Computed values

Cs4Th3PuS8 in R-3m by r2SCAN+rVV10 -> N_6d(EF) of Th in states/(eV·Th atom) 1.04, N_5f(EF) of Th in states/(eV·Th atom) 0.26, N_6d(EF) of Pu in states/(eV·Pu atom) 0.65, N_5f(EF) of Pu in states/(eV·Pu atom) 0.81, N_3p(EF) of S in states/(eV·S atom) 0.075